| Crystal | Symmetry | Theory | Near-Fermi-level density of states (DOS, window half-width ≈ 0.2 eV) [states/eV per atom] |
|---|---|---|---|
| CGe | C2/m | PBEsol | 0.032 |
| Co2AlGe2 | P-3m1 | OFR2 | 0.378 |